DFT results

SnU in R-3m, no. 166; DFT-PBEsol; cell volume per atom 22.7 Å3/atom
Ga4As3Bi in P-43m, no. 215, under +3% shear between [001] and [110]; DFT-r2SCAN (remark: doubtful: the k-mesh, or the interpolation on it, may be too coarse); elastic strain energy 2.956 meV/atom; τ_shear 1.363 GPa